DFT results

* HgTeO3 (mercury(II) tellurite) (space group P-1, triclinic): HSE06 hybrid DFT computed widest gap in the density of states around EF 3.720 eV, computed occupied-unoccupied gap 3.720 eV
* Ti3C2O (space group C2/m), (010) surface, 13.6 Å film: DFT-LDA (remark: doubtful: it includes the strain energy of another functional's geometry) surface formation energy 2.90 J m-2
* WMo3Se6Te2 (space group Pmm2, orthorhombic), antimony at the tellurium position (Sb_Te), substitution level 1/4: r2SCAN+rVV10 (remark: doubtful: it includes the strain energy of another functional's geometry) ΔE_sub 1.35 eV
* HgSnAs2 (space group I-42d, tetragonal), antimony at the tin position (Sb_Sn), substitution level 1/8: BEEF-vdW (remark: doubtful: it includes the strain energy of another functional's geometry) ΔE_sub 0.71 eV
* Sn4S5SeTe2 (space group Pm), As substituting for S (site 5 of 5), 1 in 10: optPBE-vdW (remark: doubtful: it includes the strain energy of another functional's geometry) ΔE_sub 0.96 eV
* (110) MgPd2Sb surface (space group Fm-3m, cubic), 6.8 Å slab: r2SCAN+SOC electron work function 4.45 eV
* (11-20) B2PSb surface (space group R3m, rhombohedral), 6.9 Å slab: PET-OMat-S (machine-learned potential) surface formation energy 1.06 J m-2
* CoNi2Al2, (001) thin film, around 7 Å in thickness, indices relative to the ordered structure's axes, outermost Ni exchanged for Cu: TASK DOS within ~0.2 eV of EF 0.333 states/eV per atom, spin polarization P close to the Fermi level 35.24 %, maximum local spin moment 0.472 μB
* Sr2ZrTiO6 (space group C2/m, monoclinic), neutral missing zirconium atom (v_Zr), supercell size: 40 atoms: OFR2 (remark: doubtful: the moment doesn't fit the electron count, so bands are partly filled on this k-mesh) total magnetic moment per cell 3.811 μB, maximum local spin moment 0.586 μB
* Tb2O2Te (space group I4/mmm), (101) surface, 3.7 Å film: PBEsol+SOC DOS within ~0.2 eV of EF 2.938 states/eV per atom, maximum local spin moment 5.706 μB, largest magnitude of the atomic orbital moment μL 1.866 μB
* (110) Rb3CoH6 surface (space group Fm-3m, cubic), 6.0 Å slab: r2SCAN meta-GGA valence band maximum below the vacuum level 2.27 eV
* Al7As3Sb4 (space group R3m), neutral Sb-on-As antisite (site 2 of 3), 42-atom cell, from the pure elements: PBEsol+D3(BJ) (remark: doubtful: it includes the strain energy of another functional's geometry) defect formation enthalpy ΔHf 0.42 eV